Computed values

[r2SCAN meta-GGA] HfSiO4 in I41/amd, N on O's site next to P on Si's site, charge -2, Cs symmetry, local vibrational mode: the 3rd highest of 3, in a phonon gap: squared amplitude of the normalised mass-weighted eigenvector on one O atom at a distance of 2.54 Å from the defect N = 0.49, kinetic energy distribution (KED) fraction for the N atom in the defect = 0.33, kinetic energy distribution (KED) fraction for the P atom in the defect = 0.04, tilt of the defect N atom's oscillation direction away from the c-axis = 89 degrees
[r2SCAN meta-GGA] wurtzite GaN, F–F defect pair (F_{N}–F_{N}), charge +2, C1 symmetry, local vibrational mode: the 2nd highest of 2, in a phonon gap: E_kin(atom)/E_kin(mode) for the defect F farther from its nearest Ga = 0.38, fraction of the mode's kinetic energy on the defect F atom that is closer to its nearest Ga = 0.12, fractional contribution to the mode kinetic energy from a Ga neighbour 2.05 Å away from the F of the defect = 0.04, displacement angle θ from the c axis (defect F with the longer nearest-Ga distance) = 69 degrees
[r2SCAN meta-GGA] diamond cubic Si in Fd-3m, C on Si's site next to interstitial H, charge 0, C3v symmetry, local vibrational mode: the highest of 4, mainly a stretch of C-H: kinetic energy distribution (KED) fraction for the H atom in the defect = 0.93, kinetic energy distribution (KED) fraction for the C atom in the defect = 0.07, angular deviation from ⟨111⟩ of the motion of the hydrogen atom in the defect = 0 degrees
[r2SCAN meta-GGA] monoclinic HfO2 in P21/c, S on O's site next to Sr on Hf's site, charge +4, at a 3-fold site of O, C1 symmetry, local vibrational mode: the 2nd highest of 3, mainly a stretch of O-S: squared amplitude of the normalised mass-weighted eigenvector on one O atom at a distance of 1.55 Å from the defect S = 0.57, kinetic energy distribution (KED) fraction for the S atom in the defect = 0.35